compound  space group  case  method  result
Ti-Cu-Al compound Ti₂CuAl  Pmmm, orthorhombic  neutral V_Cu, 32-atom cell, μi = μi(pure element)  DFT-PBEsol  energy of formation 2.0 eV
strontium phosphide Sr₃P₂  P3̄m1, trigonal  (101̄0) face, 13.2 Å thick film  HISS+SOC  VBM depth below vacuum 3.8 eV
hafnium titanium niobium nitride HfTiNbN₃  P3m1, trigonal  -  DFT (r2SCAN)  E_form -1.6 eV/atom
palladium gold antimonide Pd₅Au₂Sb  I4/mmm, tetragonal  (100) face, 6.1 Å thick film  PET-OMat-S (machine-learned potential)  surface energy per unit area 1.1 J m⁻²
AlB2-type MnB2  P6/mmm  Lu substituting for Mn, 1 in 8  HSEsol  density of states within about 0.4 eV of the Fermi energy 0.139 states/eV per atom; spin polarisation near the Fermi level -0.88 %; total spin moment ms of the cell 2.633 μ_B; maximum atom-resolved spin moment 3.819 μ_B
lithium tantalum niobium oxide LiTaNb₂O₈  P1̄, triclinic  -  DFT-PBEsol  mean high-frequency relative permittivity 5.511; orientationally averaged refractive index in the long-wavelength limit 2.348
Ca-La-Ru compound CaLa₂Ru  C2/m, monoclinic  -  SCAN+rVV10  density of states within about 0.4 eV of the Fermi energy 0.786 states/eV per atom
ZrTiGe₂O₈  P2, monoclinic  neutral V_Ge (site 2 of 2), 24 atoms per supercell  TASK  total spin moment ms of the cell 4 μ_B; maximum atom-resolved spin moment 0.529 μ_B